According to r2SCAN+rVV10, the reaction SbH3(g) → SbH2* + H* (dissociative adsorption; SbH2 goes to the In atom and H to the As atom) at two bonded surface atoms (bare In and bare As) on clean (110) surface of InAs (in-plane supercell area 1.57 nm²) has a d(Sb-In) of the new bond, product of 2.82 Å and a d(H-As) of the new bond, product of 1.52 Å.